DFT results

- Y3NbO7 (Cmmm), at 5 GPa: PBE cell volume per atom 13 Å³ per atom